First-principles data

## the reaction Ti(N(CH3)2)3Cp(g) + [AlCl3]2(g) + 3 H2(g) → TiAl(s) + AlCp(g) + 3/2 HN(CH3)2(g) + 3/2 CH3NCH2(g) + 6 HCl(g)
ωB97M-V with measured sublimation enthalpies and rev-vdW-DF2's formation energy of the solid results
remark: this method missed its lab check
enthalpy change of the reaction at 298 K: 10.58 eV

## atomic P adsorbed on Al/Cu-terminated θ-CuAl2(101)
r2SCAN+rVV10//rev-vdW-DF2 results
remark: the same calculation in rev-vdW-DF2 missed its lab check
E_form using PH3 gas and H2 gas as references: -0.78 eV

## hydroxylated (101) face of α-cristobalite SiO2 with 4.9 OH nm⁻² present as single silanols, gain peak (mostly the O-H stretch of weakly hydrogen-bonded OH bonded to Si) in the infrared difference spectrum (after less before, reacting groups only, field normal to the surface, 20 cm-1 line width) of the step O-HfBr3* + H2O → O-HfBr2(OH)* + HBr (earlier: HfBr4 binds at O-H and loses Br as HBr), 1.6 nm² supercell
r2SCAN+rVV10 results
remark: such values missed their lab check in r2SCAN+rVV10; the product may have lower forms
ν̃_harm: 3663 cm^-1

## near-interface V_Si at SiO2/4H-SiC(1-100), 1.1 Å from interface 2 inside the 4H-SiC, coordinated by 3 C and 1 O
HSE results
remark: one site in one model; the defect moves or rebonds away from this site; this method missed its lab check
defect level (+1/0) above EV of a-SiO2: 4.30 eV
trap level (+1/0) below EC of a-SiO2: 3.17 eV

## Si nitride Si-N scission by HF (SiF3-NHSiF3 cluster, aqueous phase), microsolvated by 3 extra waters, 1 mol/L etchant, associative route
LC-ωPBE-D3(BJ)/SMD//B3LYP-D4 results
remark: this method missed its lab check; ωB97M-V's Si-N barriers are far below those from measured etch rates
Gibbs free energy barrier at 25 °C (largest rise from the reactants or any preceding minimum): 34.3 kJ/mol
log10 k (Eyring, per bond, k in s⁻¹, 25 °C, 1 M etchant): 6.8

## amorphous In-Ga-Zn oxide (In:Ga:Zn = 5:1:6), Ga atom (bonded to 4 O; 3.88 Å from the defect) at an O vacancy with one H 2.6 Å away (charge -1; as H on metal; the missing O was bonded to 2 In and 2 Zn; the metals nearest to the vacant site are In at 1.6 Å, In at 1.9 Å, Zn at 2.6 Å, Zn at 2.7 Å and Zn at 2.9 Å)
r²SCAN results
remark: not checked against measurements; a learned potential made the glass; it may ionize in a larger cell; metals trap two of the electrons, and in HSE06 such forms are almost never as stable as charge +1; without the cell's charged background, about 0.2 eV higher per unit of positive charge; with the core hole its sign may differ
initial-state Ga 1s core-level binding energy shift relative to the Ga average in the defect-free film: 0.25 eV
Ga 1s binding energy shift in the initial-state approximation, relative to the same atom without the defect: -0.11 eV

## Ga2O3 in the amorphous phase, O atom (bonded to 3 Ga; 2.90 Å from the defect) at an O vacancy (charge +2; the missing O was bonded to 3 Ga; nearest metals Ga at 2.1 Å, Ga at 2.1 Å, Ga at 2.2 Å, Ga at 3.1 Å and Ga at 3.1 Å)
LAK on r2SCAN geometries results
remark: such values missed their lab check; a learned potential made the glass
NQCC C_Q for ¹⁷O: 6.55 MHz

## amorphous In-Zn oxide (In:Zn = 1:5), Zn atom (bonded to 4 O; 3.68 Å from the defect) at an O vacancy holding one H (charge -1; as H on metal; the missing O was bonded to 1 In and 3 Zn; nearest metals Zn at 1.9 Å, Zn at 2.0 Å, Zn at 2.1 Å, In at 2.6 Å and Zn at 3.1 Å)
LAK on r2SCAN geometries results
remark: such values missed their lab check; a learned potential made the glass; metals trap two of the electrons, and in HSE06 such forms are almost never as stable as charge +1
QCC C_Q for Zn-67: -10.5 MHz

## amorphous In-Zn oxide (In:Zn = 1:2), In atom (bonded to 6 O; 3.93 Å from the defect) at an O vacancy holding one H (charge +1; as H on metal; the missing O was bonded to 2 In and 2 Zn; nearest metals Zn at 2.0 Å, In at 2.1 Å, Zn at 2.1 Å, In at 2.5 Å and Zn at 2.9 Å)
HSE06 on r2SCAN geometries results
remark: such values missed their lab check, which had only other elements; a learned potential made the glass
C_Q(¹¹⁵In): 103 MHz

## wurtzite AlN (P63mc), C on N's site next to Ga on Al's site, charge 0, spin 1/2, about C1 symmetry, nucleus: Al with 3 N at 1.87 to 1.89 Å and 1 C at 2.04 Å, 2.04 Å from the atom with the most spin
PBEsol on HSE06 geometries results
aluminum-27 nuclear quadrupole coupling eQV_zz/h: 8.56 MHz
Voronoi spin population of the atom: 0.074 electrons

## reaction TiCpCl3* → TiCpCl2* + Cl* on Al-terminated Al3Ti(110) precovered with 5.0 C2H5 per nm², 1.4 nm² surface supercell
optB88-vdW//rev-vdW-DF2 results
remark: the same calculation in rev-vdW-DF2 missed its lab check on clean surfaces' barriers; the program warned about an electronic state; the layer rearranges into a higher form than its reference, and a lower one may exist
intrinsic activation energy of the surface step, from the adsorbed reactant: 0.63 eV
energy of the activated complex relative to the reactant in the gas phase: -0.02 eV

## amorphous indium gallium zinc oxide with an atomic ratio of In:Ga:Zn = 2:3:1, Ga atom (with a share of the trapped electrons; neighbours O at 1.86, 1.90 and 1.93 Å; nearest metal In at 2.69 Å; 4.2 Å from the defect) at an O vacancy holding one H (charge -1; as H on metal; the missing O was bonded to 1 In, 1 Ga and 2 Zn; nearest metals Zn at 1.8 Å, Zn at 1.9 Å, Ga at 2.1 Å, In at 2.4 Å and In at 3.4 Å)
r²SCAN results
remark: a learned potential made the glass; metals trap two of the electrons, and in HSE06 such forms are almost never as stable as charge +1
sphere-projected s population difference for the same atom (defective minus defect-free): 0.11